Simulation summary

| Compound | Space group | Theory | net magnetic moment μ [μB per atom] |
|---|---|---|---|
| beta-Sn | I4₁/amd, no. 141 | r2SCAN+rVV10 | 0.0 |